Simulation summary

At the DFT-r2SCAN level, a Ga atom (bonded to 5 O; 3.78 Å from the defect) at an O vacancy holding two H (charge +2; as one H on metal and a hydroxyl; the missing O was bonded to 1 In, 1 Ga and 2 Zn; nearest metals Ga at 1.9 Å, Zn at 2.1 Å, Zn at 2.5 Å, In at 2.6 Å and Ga at 3.5 Å) in amorphous InGaZnO4 (cooled at 3 K/ps) (remark: such values missed their lab check; a learned potential made the glass; includes a lasting rearrangement of the glass) shows a ⁷¹Ga quadrupolar coupling constant C_Q of -17.1 MHz and a η (EFG) of 0.44.